Task: estimate the r2SCAN (our DFT code) result for oxygen on +3%-strained Pt_ML/Ag(111).
Answer: adsorption energy ΔE_O at θ = 1/4 ML -2.11 eV, oxygen adsorption energy for the coverage step from 1/4 to 1/2 ML -1.33 eV, differential O adsorption energy from 1/2 to 1 ML 0.483 eV and adsorption-induced work-function shift ΔΦ at θ = 1/4 ML -0.08 eV

Task: estimate the r2SCAN (our DFT code, free layers: 2, layers: 4) result for an O adlayer on a monolayer Tc film atop Re on Mo(110) under an imposed strain of +6%.
Answer: adsorption energy ΔE_O at θ = 1/4 ML -5.11 eV, oxygen adsorption energy for the coverage step from 1/4 to 1/2 ML -3.79 eV, differential O adsorption energy from 1/2 to 1 ML -2.97 eV and O–surface stretching frequency at 1/4 ML 416 1/cm

Task: estimate the PET-MAD (a learned potential) result for the O/Ir(111) system at an applied strain of +3%.
Answer: adsorption energy ΔE_O at θ = 1/4 ML -3.00 eV, oxygen adsorption energy for the coverage step from 1/4 to 1/2 ML -2.29 eV, differential O adsorption energy from 1/2 to 1 ML -1.16 eV and O–surface stretching frequency at 1/4 ML 437 1/cm

Q: What does PET-MAD (a learned potential) give for oxygen on +2%-strained Mg_ML/Au(111)?
A: The adsorption energy ΔE_O at θ = 1/4 ML is -5.20 eV, the oxygen adsorption energy for the coverage step from 1/4 to 1/2 ML is -5.20 eV, the differential O adsorption energy from 1/2 to 1 ML is -4.10 eV and the O–surface stretching frequency at 1/4 ML is 365 1/cm.

Task: estimate the PET-MAD (a learned potential) result for oxygen on +2%-strained Ni_ML/Co(0001).
Answer: adsorption energy ΔE_O at θ = 1/4 ML -3.55 eV, oxygen adsorption energy for the coverage step from 1/4 to 1/2 ML -2.63 eV, differential O adsorption energy from 1/2 to 1 ML -0.907 eV and O–surface stretching frequency at 1/4 ML 536 1/cm

Task: estimate the r2SCAN (VASP) result for atomic oxygen on the Cu monolayer supported on Zn/Cr(110).
Answer: adsorption energy ΔE_O at θ = 1/4 ML -2.08 eV, oxygen adsorption energy for the coverage step from 1/4 to 1/2 ML -0.33 eV, differential O adsorption energy from 1/2 to 1 ML 1.15 eV, adsorption-induced work-function shift ΔΦ at θ = 1/4 ML 0.11 eV and O–surface stretching frequency at 1/4 ML 394 1/cm

Q: What does the mean of r2SCAN and BEEF-vdW give for atomic oxygen on the Ti monolayer supported on V(110) at a strain of +4%?
A: The adsorption energy ΔE_O at θ = 1/4 ML is -5.73 eV, the adsorption-induced work-function shift ΔΦ at θ = 1/4 ML is -0.24 eV and the surface–subsurface layer swap energy with adsorbed O is 0.53 eV atom⁻¹.

Task: estimate the PET-MAD (a learned potential) result for the O/Ag(111) system at an applied strain of +10%.
Answer: adsorption energy ΔE_O at θ = 1/4 ML -2.10 eV, oxygen adsorption energy for the coverage step from 1/4 to 1/2 ML -1.10 eV, differential O adsorption energy from 1/2 to 1 ML 0.824 eV and O–surface stretching frequency at 1/4 ML 228 1/cm

Task: estimate the BEEF-vdW (VASP) result for the O/Al(111) system at an applied strain of +0.5%.
Answer: adsorption energy ΔE_O at θ = 1/4 ML -4.14 eV, oxygen adsorption energy for the coverage step from 1/4 to 1/2 ML -4.61 eV, differential O adsorption energy from 1/2 to 1 ML -4.94 eV, adsorption-induced work-function shift ΔΦ at θ = 1/4 ML 0.36 eV and O–surface stretching frequency at 1/4 ML 380 1/cm

Q: What does the mean of r2SCAN and BEEF-vdW give for oxygen on +3%-strained Rh_ML/Ru(0001)?
A: The adsorption energy ΔE_O at θ = 1/4 ML is -1.90 eV, the oxygen adsorption energy for the coverage step from 1/4 to 1/2 ML is -1.39 eV, the differential O adsorption energy from 1/2 to 1 ML is -0.924 eV, the adsorption-induced work-function shift ΔΦ at θ = 1/4 ML is 0.47 eV, the O–surface stretching frequency at 1/4 ML is 420 1/cm and the surface–subsurface layer swap energy with adsorbed O is -0.029 eV atom⁻¹.

Q: What does PET-MAD (a learned potential) give for oxygen on +4%-strained Re_ML/Mo(110)?
A: The adsorption energy ΔE_O at θ = 1/4 ML is -4.49 eV, the oxygen adsorption energy for the coverage step from 1/4 to 1/2 ML is -4.10 eV, the differential O adsorption energy from 1/2 to 1 ML is -3.61 eV and the O–surface stretching frequency at 1/4 ML is 413 1/cm.

Task: estimate the BEEF-vdW (VASP, free layers: 2, k points: 12, layers: 4) result for the O/Fe(110) system at an applied strain of +10.8%.
Answer: adsorption energy ΔE_O at θ = 1/4 ML -3.36 eV and O–surface stretching frequency at 1/4 ML 410 1/cm

Q: What does r2SCAN (VASP, four layers) give for oxygen on a monolayer of Co on Ir(111) at -3% strain?
A: The adsorption energy ΔE_O at θ = 1/4 ML is -3.17 eV, the oxygen adsorption energy for the coverage step from 1/4 to 1/2 ML is -2.48 eV and the differential O adsorption energy from 1/2 to 1 ML is -1.97 eV.

Q: What does PET-MAD (a learned potential) give for oxygen adsorbed on a single atomic layer of nickel on rhenium (0001)?
A: The adsorption energy ΔE_O at θ = 1/4 ML is -3.59 eV, the oxygen adsorption energy for the coverage step from 1/4 to 1/2 ML is -2.93 eV, the differential O adsorption energy from 1/2 to 1 ML is -1.74 eV and the O–surface stretching frequency at 1/4 ML is 261 1/cm.

Task: estimate the BEEF-vdW (VASP, free layers: 2, k points: 12, layers: 4, spin orbit: False) result for oxygen on a monolayer of Re on Re on Ta(110) at -4.9% strain.
Answer: adsorption energy ΔE_O at θ = 1/4 ML -3.88 eV, oxygen adsorption energy for the coverage step from 1/4 to 1/2 ML -3.26 eV, differential O adsorption energy from 1/2 to 1 ML -2.68 eV, adsorption-induced work-function shift ΔΦ at θ = 1/4 ML -0.03 eV and O–surface stretching frequency at 1/4 ML 514 1/cm

Q: What does BEEF-vdW (VASP) give for oxygen on Ni(111) at +4.8% strain?
A: The adsorption energy ΔE_O at θ = 1/4 ML is -2.35 eV and the O–surface stretching frequency at 1/4 ML is 424 1/cm.